First-principles data

| formula | space group | method | worst-axis resistivity scaling figure of merit ρ0 × λ [×10⁻¹⁶ Ω m²] |
|---|---|---|---|
| InZn2Ca2 | Immm | r2SCAN meta-GGA | 17.5 |